Computed values

HSE06-D3(BJ)//r2SCAN+rVV10 predicts that the reaction [C2H5O]* + Hf(NEtMe)4 → NEtMe* + [C2H5O]Hf(NEtMe)3 (Hf(NEtMe)4 = tetrakis(ethylmethylamido)hafnium) at a full inhibitor layer of ethanol (bound by EtOH + OH* → C2H5O* + H2O; 5.9 per nm²), less one molecule per cell, on amorphous HfO2 with 6.7×10¹⁴ OH/cm² (slab cell with a surface area of 1.19 nm²) (remark: not checked against measurements; one patch of a glass that a learned potential made) has a reaction energy (from the separated reactants to the adsorbed products) of -0.59 eV.